Pt4BaSi12 in Im-3; r²SCAN; shortest Si–Si bond length: 2.37 Å; NN Pt–Si separation: 2.45 Å; NN Ba–Si separation: 3.28 Å
La4Pd3Sb8 in P-4m2; r²SCAN+rVV10; calculated bandgap: 0.00 eV
Bi2SnIn8 in Immm; r²SCAN; tin electric field gradient (Vzz): 9.76 ×10²¹ V/m²; Sn quadrupolar asymmetry parameter ηQ: 0.09; bismuth electric field gradient (Vzz): 15.3 ×10²¹ V/m²; Bi quadrupolar asymmetry parameter ηQ: 0.96; absolute value of the nuclear quadrupole coupling constant of bismuth: 156 MHz; maximum bismuth nuclear quadrupole resonance (NQR) frequency: 23.9 MHz
InPdLa2O6 in P21/c; r²SCAN; mean Pd spin magnetic moment including the spin polarization it induces: 1 μ_B
RbTlOsCl6 in C2; r²SCAN+rVV10; formation enthalpy: -1.17 eV atom⁻¹
Al3RhTa2 in P63/mmc; r²SCAN; number of electrons in occupied 5d states per Ta atom: 4.0; occupied Ta 5d band center relative to the Fermi level: -1.85 eV; number of electrons in occupied 4d states per Rh atom: 8.4; occupied Rh 4d band center relative to the Fermi level: -3.13 eV; number of electrons in occupied 3p states per Al atom: 2.3; occupied Al 3p band center relative to the Fermi level: -3.73 eV
HfSc2Sb3 in I4/mmm; r²SCAN+rVV10; imaginary part of the dielectric constant due to interband transitions at 0.5 eV: 12; imaginary part of the dielectric constant due to interband transitions at 0.75 eV: 10; imaginary part of the dielectric constant due to interband transitions at 1 eV: 10; imaginary part of the dielectric constant due to interband transitions at 1.25 eV: 10; imaginary part of the dielectric constant due to interband transitions at 1.5 eV: 13; imaginary part of the dielectric constant due to interband transitions at 2 eV: 13
A15 PtNb3; r²SCAN; number of electrons in occupied 4d states per Nb atom: 4.2; occupied Nb 4d band center relative to the Fermi level: -2.40 eV; number of electrons in occupied 5d states per Pt atom: 8.7; occupied Pt 5d band center relative to the Fermi level: -4.46 eV
Ni4SrBaSi2 in P-6m2; r²SCAN; imaginary part of the dielectric constant due to interband transitions at 0.5 eV: 6.7; imaginary part of the dielectric constant due to interband transitions at 0.75 eV: 8.0; imaginary part of the dielectric constant due to interband transitions at 1 eV: 8.9; imaginary part of the dielectric constant due to interband transitions at 1.25 eV: 13; imaginary part of the dielectric constant due to interband transitions at 1.5 eV: 12; imaginary part of the dielectric constant due to interband transitions at 2 eV: 10
FeTi3Sn2(PO4)6 in P1; r²SCAN+U; conduction-band density-of-states effective mass: 23 mₑ; effective density of states in the conduction band at 300 K: 2.7e+21 per cm³; gap to the next-higher conduction band in the same spin channel: 0.00 eV; energy separation to the opposite-spin conduction band minimum: 0.02 eV; hole density-of-states effective mass: 12 mₑ; effective density of states in the valence band at 300 K: 1e+21 per cm³
RbMnSn2Cl8 in P-1; r²SCAN+U+rVV10 shifted to the HSE06 gap; static refractive index n(0): 2.07; optical permittivity ε_opt: 4.31; index of refraction at 589 nm: 2.05; long-wavelength refractive-index anisotropy: 0.266; birefringence at a wavelength of 589 nm: 0.333; lowest photon energy with direct absorption coefficient α_dir ≥ 1 μm⁻¹: 1.57 eV
LuKGeS4 in P21; r²SCAN+rVV10 shifted to the HSE06 gap; static refractive index n(0): 2.22; optical permittivity ε_opt: 4.93; index of refraction at 589 nm: 2.31; long-wavelength refractive-index anisotropy: 0.118; birefringence at a wavelength of 589 nm: 0.141; Abbe value: 19